Crystal; Space group; Case; Method; Calculated band gap [eV]
trigonal Ga6Al2Se5S3; P3m1, no. 156; (0001) biaxial strain, ε = +1.5%; LDA; 0.96
rhombohedral CaBi2TiO6; R3, no. 146; at a pressure of 4 GPa; TPSSh; 3.78
CuNiAl12; R-3; -1.5% uniaxial strain along [11-20]; PBEsol; 0.00
tetragonal LiSr2AgO4; P4/mmm, no. 123; -; B3PW91; 2.54
orthorhombic Y4Sb3S; Pmm2, no. 25; lattice parameters set to Y4Sb3Se values; HSE06; 0.00
orthorhombic MnFe3Co2Ni2; Amm2, no. 38; -; PBEsol+DMFT; 0.00
tetragonal Tl2MnF4; I4/mmm, no. 139; -; HSE06; 2.68
rhombohedral BiZnPTe; R-3m, no. 166; (0001) biaxial strain, ε = -1%; r2SCAN+D3(BJ); 0.50